NiAg in R-3m was studied in EAM (force field), where its cell volume per atom equals 14.6 Å^3/atom.

Within PET-OMat-S (machine-learned potential), TaNb5CN2 in No. 8 is found to have a cell volume per atom of 13.9 Å^3/atom.

Within PET-OMat-S+D3(BJ) (machine-learned potential), ordered In0.6Al0.2Ga0.2As in No. 8 is found to have a cell volume per atom of 26.1 Å^3/atom.

Within GGA-PBEsol, In2Al3P5 in Imm2 is found to have a cell volume per atom of 22.3 Å^3/atom.

Within SevenNet-l3i5 (machine-learned potential), NiCuAl3 in No. 164 is found to have a cell volume per atom of 14.3 Å^3/atom.

Within SevenNet-0 (machine-learned potential), LiBiI4 in No. 74 is found to have a cell volume per atom of 41.5 Å^3/atom.

Within MACE-MPA-0 (machine-learned potential), Mn2NiCuSb2 in No. 115 is found to have a cell volume per atom of 18.1 Å^3/atom.

Within PET-OMat-S (machine-learned potential), A15 Nb3Al in Pm-3n is found to have a cell volume per atom of 17.7 Å^3/atom.